Computed values

[r2SCAN] SrYZn2Ga2 (C2/m): cell parameter a = 7.723 Å, b-axis length = 4.459 Å, c lattice constant = 7.795 Å
[r2SCAN] MgPtCuIn (F-43m, #216), (110) surface, film 11.2 angstroms in thickness: density of states N(E) averaged over approximately EF ± 0.2 eV = 0.333 states/eV per atom
[HSE06] VNi2Al (Fm-3m), (110) surface, 4.1 Å film: calculated bandgap energy = 0.00 eV [experimental value: bulk VNi2Al (Heusler, Fm-3m): band gap 0 eV (a metal, no gap)]
[HSE06] V2Ru, thin (0001)-oriented layer, approximately 13 Å thick, {111} in cubic notation, with tantalum replacing the outermost vanadium: work function = 3.49 eV
[HSE06] Ge3Si2C (I-4m2, #119), neutral Ge vacancy (next to 4 Si), calculated in a cell of 54 atoms: density of states N(E) averaged over approximately EF ± 0.4 eV = 0.065 states/eV per atom
[OFR2] Pd4CuAl3 (P4/mmm, #123), neutral Pd vacancy (8-fold site), 32-atom supercell, referenced to the pure elements (remark: doubtful: it includes the strain energy of another functional's geometry): E_f = 1.74 eV
[r²SCAN+SOC] Sc8Se3S4 (C2/m, #12), neutral Sc vacancy (next to 3 S and 2 Se), calculated in a cell of 30 atoms: density of states N(E) averaged over approximately EF ± 0.4 eV = 0.483 states/eV per atom
[HSE06] YFeAl4 (Pmma), Ti substituting for Y, 1 in 4: density of states N(E) averaged over approximately EF ± 0.4 eV = 0.305 states/eV per atom
[PBEsol] V3NiO8 (C2, #5): density of states N(E) averaged over approximately EF ± 0.4 eV = 0.336 states/eV per atom, spin polarisation of the electronic states near the Fermi level = -76.79 %, largest single-site spin moment (m_max) = 1.137 μB
[r²SCAN+D3(BJ)] BiSbSe3 (Pmn21, #31), substitutional Ti on the Bi site (5-fold site), 1-in-8 replacement: cell parameter a = 4.060 Å, b-axis length = 12.06 Å, c lattice constant = 11.49 Å, average nearest-neighbor distance at the 5-coordinate dopant site = 2.551 Å, atomic volume change ΔΩ/Ω0 = 0.001 %
[vdW-DF-cx] HfCuGe2 (P4/nmm, #129), (100) surface, film 7.5 angstroms in thickness (remark: doubtful: it includes the strain energy of another functional's geometry): surface formation energy = 2.03 J m-2
[HSEsol] PdAu14In (Amm2), neutral H interstitial, 32-atom cell: density of states N(E) averaged over approximately EF ± 0.4 eV = 0.239 states/eV per atom